Calculated properties

Crystal & Space group & Case & Functional & Remark & Lowest plasmon energy for the most conductive or the average polarisation [eV] \\
\hline
SnHo3N & Pm-3m & - & r²SCAN, for the best-conducting or the mean polarisation & - & 0.87 \\
InPdLi2 & F-43m & - & r²SCAN, for the best-conducting or the mean polarisation & above a zero of ε1 at 4.12 eV that is too damped to count & 7.04 \\
Co4Mn3Si & I4/mmm & - & r²SCAN, for the best-conducting or the mean polarisation & above a zero of ε1 at 1.42 eV that is too damped to count & 17.36 \\
Sr5Ti5O13 & P-1 & - & r²SCAN, for the best-conducting or the mean polarisation & above a zero of ε1 at 1.27 eV that is too damped to count & 13.07 \\
Bi3CaO6 & R-3 & - & r²SCAN+rVV10, for the best-conducting or the mean polarisation & - & 1.72 \\
2H-TaS2 & P6_3/mmc & - & r²SCAN, for the best-conducting or the mean polarisation & - & 1.12 \\
Y3Te4 & C2/m & - & r²SCAN+rVV10, for the best-conducting or the mean polarisation & - & 1.13 \\
Nb3C & Pmmn & - & r²SCAN, for the best-conducting or the mean polarisation & above a zero of ε1 at 0.63 eV that is too damped to count & 20.76 \\
InHg8 & C2/m & - & r²SCAN, for the best-conducting or the mean polarisation & above a zero of ε1 at 1.37 eV that is too damped to count & 7.63 \\
GeAs3Se6 & R3 & - & r²SCAN, for the best-conducting or the mean polarisation & above a zero of ε1 at 0.38 eV that is too damped to count & 18.65 \\
Ru3Ge7 & Im-3m & wavelength: 555, thickness: 200 & PBEsol, for the best-conducting or the mean polarisation & above a zero of ε1 at 1.58 eV that is too damped to count & 19.15 \\
Ir8YSr3 & R3m & - & r²SCAN, for the best-conducting or the mean polarisation & above a zero of ε1 at 0.53 eV that is too damped to count & 22.32 \\
Sc6Ga2N & Fm-3m & - & r²SCAN, for the best-conducting or the mean polarisation & above a zero of ε1 at 0.31 eV that is too damped to count & 0.94 \\
In3Te2Se2 & C2/m & wavelength: 633, thickness: 10 & r²SCAN+rVV10, for the best-conducting or the mean polarisation & above a zero of ε1 at 0.98 eV that is too damped to count & 14.99 \\
CoYLa2 & Pnma & - & r²SCAN, for the best-conducting or the mean polarisation & - & 10.94 \\
La4In2O & I4/mmm & - & r²SCAN, for the best-conducting or the mean polarisation & above a zero of ε1 at 0.17 eV that is too damped to count & 10.87 \\
RuZr6O & R-3 & - & r²SCAN, for the best-conducting or the mean polarisation & above a zero of ε1 at 0.88 eV that is too damped to count & 15.52 \\
Cu2Ni5V & I4/mmm & - & r²SCAN, for the best-conducting or the mean polarisation & above a zero of ε1 at 0.53 eV that is too damped to count & 6.06 \\
Co4Fe5 & I4/mmm & - & r²SCAN, for the best-conducting or the mean polarisation & above a zero of ε1 at 2.41 eV that is too damped to count & 6.97 \\
CaMgTl & P-62m & - & r²SCAN, for the best-conducting or the mean polarisation & above a zero of ε1 at 1.29 eV that is too damped to count & 10.58 \\
Cu2MnTe3 & Imm2 & - & r²SCAN, for the best-conducting or the mean polarisation & - & 1.92 \\
Pt4Si & P4/nmm & - & r²SCAN+rVV10, for the best-conducting or the mean polarisation & above a zero of ε1 at 7.08 eV that is too damped to count & 19.28 \\
PrCuIn & P-62m & - & r²SCAN+rVV10, for the best-conducting or the mean polarisation & above a zero of ε1 at 1.28 eV that is too damped to count & 12.58 \\
InNi6Ta & P6_3/mmc & - & r²SCAN, for the best-conducting or the mean polarisation & above a zero of ε1 at 0.18 eV that is too damped to count & 14.66 \\
Sc4SbS2 & Cmcm & - & r²SCAN+rVV10, for the best-conducting or the mean polarisation & above a zero of ε1 at 0.33 eV that is too damped to count & 17.23 \\
VNi2P3 & Pmc21 & - & r²SCAN, for the best-conducting or the mean polarisation & above a zero of ε1 at 1.30 eV that is too damped to count & 21.93 \\